| Formula | Space group | Case | Theory | Remark | Result |
|---|---|---|---|---|---|
| 2H-MoS2 | P63/mmc | H interstitial defect adjacent to a Ta-for-Mo substitution (H_{i}–Ta_{Mo}), 2H polytype, at the measured lattice, charge 0, atom: Mo with 1 H at 1.83 Å and 6 S at 2.39 to 2.44 Å, 1.8 Å from the defect | PBEsol ΔSCF on r²SCAN geometries | such values missed their lab check, which had only other elements | Mo 3d XPS chemical shift relative to the defect-free host 0.29 eV |
| amorphous SiO2 on monolayer MoS2 | - | Mo atom (bonded to 1 F at 2.20 Å and 5 S at 2.37 to 2.39 Å; bonded to the added F; 3.1 Å into the monolayer MoS2 from the other interface) at an S vacancy with added 2 F (charge 0; 0.8 Å into the monolayer MoS2 from the interface) in a stack | r²SCAN ΔSCF on HSE06+D3(BJ) geometries | atoms' shifts narrowly missed their lab check; one small model of the interface | ΔE_B(Mo 3d) relative to the same atom in the defect-free system 0.37 eV |
| m-HfO2(010) between Mo(110) electrodes | - | Mo atom (bonded to 1 H at 1.78 Å and 10 Mo at 2.69 to 3.15 Å; bonded to the added H; in the electrode's outer plane) at H on O's site (1.8 Å into the monoclinic HfO2(010) from the electrode's outer plane) in a stack | r²SCAN ΔSCF | atoms' shifts narrowly missed their lab check; one small model of the interface; atoms move off their sites | ΔE_B(Mo 3d) relative to the same atom in the defect-free system 0.14 eV |